Calculated properties

We ran r2SCAN+rVV10 on initially clean beta-Si3N4(10-10) after adsorption of 4.5 × 10¹⁴ HF molecules/cm² (1.32 nm² cell) (remark: a rebuilt layer, which a real surface needn't reach) and found that its avg. Bader partial charge prior to modification, surface N binding 1 added H is -2.28 e, its ⟨q_Bader⟩ after modification, surface N coordinated by 1 added H is -2.00 e, its ⟨d(N–Si)⟩ of the intact back bonds before modification for surface N bonded to 1 of the added H atoms is 1.614 Å and its ⟨d(N–Si)⟩ of the intact back bonds after modification for surface N bonded to 1 of the added H atoms is 1.706 Å. We ran HSE06 on interstitial Fe in monoclinic HfO2 in P21/c (charge 0, spin 1, about C1 symmetry, nucleus: O with 1 Fe at 2.04 Å and 4 Hf at 2.16 to 2.32 Å, 2.04 Å from the atom with the most spin) and found that its smallest-magnitude principal value of the ¹⁷O hyperfine tensor is -9.59 MHz, its ¹⁷O A-tensor eigenvalue of intermediate magnitude is -9.82 MHz, its ¹⁷O A-tensor eigenvalue of largest magnitude is -12.2 MHz and its core contribution to the ¹⁷O Fermi contact term is 0.55 MHz. When a P substitutional on Sb (P_Sb) in zinc-blende GaSb in #216 (neutral, 1e20 defects/cm³) is calculated with PBEsol (partly with r2SCAN force constants) + T-matrix and Boltzmann transport (remark: the same calculation in r2SCAN missed its lab check; the host's gap nearly or wholly closes in this functional), the reduction in lattice thermal conductivity at room temperature is 28 % and the excess thermal resistivity at room temperature is 13 m K/kW. When the gas-phase dissociative ionization e⁻ + CuCp(PF3) → Cu(PF3) + Cp⁺ + 2 e⁻ is calculated with B2GP-PLYP-D3(BJ)//ωB97X-D3(BJ) (remark: not checked against measurements), the thermochemical threshold at 0 K is 12.30 eV. When an Y substitutional on Zn (Y_Zn) in ZnInGaO4 in #160 (ordered model, charge +1, no free-carrier scattering, 1e20 defects/cm³) is calculated with r2SCAN + T-matrix and Boltzmann transport (remark: this method missed its lab check on dopants that give free carriers; the defect's scattering is probably a little low; the real, disordered material conducts heat much less well), the mode-averaged phonon-defect scattering rate at 0.5 THz with only the interatomic force constants (IFCs) perturbed is 0.042 ns⁻¹, the mode-averaged phonon-defect scattering rate at 1 THz with only the interatomic force constants (IFCs) perturbed is 0.56 ns⁻¹, the mode-averaged phonon-defect scattering rate at 1.5 THz with only the interatomic force constants (IFCs) perturbed is 4.3 ns⁻¹, the mode-averaged phonon-defect scattering rate at 2 THz with only the interatomic force constants (IFCs) perturbed is 12 ns⁻¹, the mode-averaged phonon-defect scattering rate at 3 THz with only the interatomic force constants (IFCs) perturbed is 56 ns⁻¹ and the mode-averaged phonon-defect scattering rate at 4 THz with only the interatomic force constants (IFCs) perturbed is 18 ns⁻¹. We ran HSE06 on Al on Si's site in alpha-quartz SiO2 in P3221 (in its lowest form at each charge) (remark: the supercell may bias an open shell's anisotropy; not checked against measurements) and found that its Fermi level above EV at which the stable charge state changes between 0 and -1, for a hydrostatic volume change of -1.5% is 1.313 eV, its Fermi level above EV at which the stable charge state changes between 0 and -1, for a hydrostatic volume change of +1.5% is 1.303 eV, its defect level E(0/-1) − Ev, (001) biaxial strain of -2% is 1.323 eV, its defect level E(0/-1) − Ev, (001) biaxial strain of +2% is 1.280 eV, its thermodynamic transition level (0/-1) relative to the valence band maximum, uniaxial stress along [100] giving -1% strain, energetically preferred orientation is 1.306 eV and its thermodynamic transition level (0/-1) relative to the valence band maximum, uniaxial stress along [100] giving +1% strain, energetically preferred orientation is 1.290 eV. We ran ωB97X-D3(BJ) on the gas-phase reaction Ru(dmbd)(CO)2 + Si(NH2)(OSiH3)3 → RuH(NHSi(OSiH3)3)(dmbd)(CO)2 (second reactant: a molecular model of an amino group on oxide; surface modeled: silicon oxynitride; dmbd: 2,3-dimethylbutadiene) and found that its ΔS_rxn at 298 K and 1 bar is -230.6 J/(mol K) and its ZPE contribution to the enthalpy of reaction is 0.7 kJ/mol. We ran r2SCAN + harmonic transition-state theory on P_i migration in NiSi in #62 (at rest P takes a site of Ni and pushes that atom out, in the slowest direction, along [001]) (remark: not checked against measurements; one saddle of the network is mostly a move of host atoms, with an assumed prefactor; most of the impurity would be trapped at vacancies, so a measured diffusivity would be lower; reaching this path from the most stable site may cost more) and found that its log10 diffusivity (m²/s, T = 100 °C) is -31.2, its log10 diffusivity (m²/s, T = 400 °C) is -19.9, its log10 diffusivity (m²/s, T = 800 °C) is -14.9, its diffusion Ea (local Arrhenius slope, 400 °C) is 1.86 eV and its base-10 logarithm of the Arrhenius prefactor for diffusion in m²/s at 400 °C is -6.0. We ran ωB97X-D3(BJ) on the gas-phase ligand exchange IrCl3 + Al(CH3)3 → Ir(CH3)Cl2 + Al(CH3)2Cl and found that its Ir–Cl interatomic distance for the bond that reacts in the first reactant is 2.18 Å, its Mayer's bond order for the reacting iridium-chlorine bond in the first-listed reactant is 1.14, its q(Ir) (Hirshfeld, reactant 1) is 0.28 e, its d(Al–C) of the reacting bond in the second reactant is 1.96 Å, its Mayer bond order (MBO) of the reactive Al–C bond in the second reactant is 1.05 and its Hirshfeld partial charge on the Al atom of the second reactant is 0.59 e. We ran r2SCAN+rVV10 on tricarbonyl(trimethylenemethane)ruthenium adsorbed on a full inhibitor layer of bis(dimethylamino)dimethylsilane (bound by SiMe2(NMe2)2 → SiC6H17N2* + ½ H2; 2.0 per nm²) on clean Mo(110) surface (1.54 nm² cell) (remark: it binds more strongly between the inhibitors) and found that its minimum interatomic distance between O of the adsorbed molecule and H of the inhibitor layer is 2.56 Å, its Ru height of the precursor above the pristine layer's top heavy atom is 1.8 Å and its net charge of the adsorbed molecule by Bader charge analysis is -0.03 e. We ran harmonic transition-state theory on r2SCAN+rVV10//rev-vdW-DF2 on the decomposition of adsorbed SiClN(C(CH3)(NCH(CH3)2))(CH(CH3)2) to adsorbed SiN(C(CH3)(NCH(CH3)2))(CH(CH3)2) and an adsorbed chlorine atom on the Ni termination of δ-Ni2Si(100) (indexed with b < a < c) (remark: the same calculation in rev-vdW-DF2 missed its lab check on barriers) and found that its base-10 logarithm of the forward reaction rate constant in s⁻¹ at 200 °C is 10.3, its base-10 logarithm of the forward reaction rate constant in s⁻¹ at 300 °C is 10.7 and its base-10 logarithm of the forward reaction rate constant in s⁻¹ at 400 °C is 11.0. When the reaction B-O + NH3 → B-NH2 + H-O of one molecule with one B-O bond in BSG (Si30B8O72, B:Si = 4:15) (at one 1.36 Å bond picked as typical, with the attacked B bonded to 3 O, and the leaving O to 1 B and 1 Si at an angle of 143° to the bond, with the molecule beside it, before it reacts) is calculated with r2SCAN+rVV10 (remark: the glass is a bond-switching model), the Bader charge on the attacked B atom is 2.43 e, the partial charge (Bader) on the leaving O is -1.64 e, the q_Bader(N of the molecule) is -1.37 e and the AIM charge on the hydrogen atom being transferred is 0.47 e.